At the optB86b-vdW level, tetragonal Ta2CuSb3 [P-4m2, no. 115] shows a theoretical E_g of 0.0 eV.
According to HSE, tetragonal Zn2PdAgTi8 [I4/mmm, no. 139] has a theoretical E_g of 0.0 eV.
At the HSE level, V3B4 [Immm] shows a theoretical E_g of 0.0 eV.
At the PBEsol+DMFT level, a sheet of RhSbSe4 [C2/m] (1 layer) shows a theoretical E_g of 0.9 eV.
According to vdW-DF-C09, a (10-10)-oriented hexagonal Zn5Au surface [P-62m, no. 189] (16.5 Å thick) has a theoretical E_g of 0.0 eV.
At the r²SCAN level, a slab cut parallel to the (001) plane of NiHfSc (slab thickness of about 8 Å, indexed in the ordered cell, Sc atoms nearest the surface replaced with Ti) shows a theoretical E_g of 0.0 eV.
At the PBE0-1/3 level, Mg2Cd4S4TeSe [Cm] shows a theoretical E_g of 3.6 eV.
According to HSE, RbHgF2Br [P21/m] has a theoretical E_g of 3.8 eV.